Computed values

(101)-oriented α-cristobalite SiO2 with surface Si–H species at an areal density of 4.9 nm⁻², butanethiol adsorbed, cell footprint 1.63 nm², gas pressure set to 10 Pa; transition-state theory on ωB97M-V//r2SCAN+rVV10 (remark: not checked against measurements); log₁₀ of the equilibrium fractional surface coverage of the undissociated molecule at 250 °C, reactions excluded: -8.8